Computed values

* ordered Sc0.8Al0.2N [R-3m, No. 166], (0001) in-plane biaxial strain of +3%: PW91 computed electronic band gap 0.15 eV